First-principles data

Within HSE06 hybrid DFT, near-interface oxygen vacancy in a-Y2O3/a-SiO2 (site in the amorphous Y2O3 film, 1.7 Å off interface 1, CN = 4 (Y)) (remark: one site in one model; this method missed its lab check) is found to have an isotropic Y-89 hyperfine coupling of the atom with the most spin (charge state +1) of -146.8 MHz.